tetragonal KLiAl₂Si₂ in P4mm | SevenNet-0 (machine-learned potential) | volume 23.5 Å³ per atom
tetragonal V₂NiPd₅ in I4/mmm | PET-OMat-S (machine-learned potential) | volume 14.2 Å³ per atom
orthorhombic Ti₂TaMo₃ in Cmmm | PBEsol | volume 15.7 Å³ per atom
rhombohedral CaIrGaAl in R3m | PBEsol | volume 20.5 Å³ per atom
tetragonal Ti₃Ru in P4/mmm | revTPSS | volume 15.4 Å³ per atom
rhombohedral ordered YTe₀.₅S₀.₅ in R3m | HSE06 | volume 24.7 Å³ per atom
orthorhombic Ag₂GeTe₂O in Cmc2₁ | r2SCAN | volume 26.3 Å³ per atom
YCuAg3Zn2 in Fmm2 | PBEsol | volume 16.7 Å³ per atom